DFT results

| Crystal | Space group | Theory | Average volume per atom [A^3/atom] |
|---|---|---|---|
| In3AlBi4 | Pm | MACE-MPA-0 (machine-learned potential) | 38 |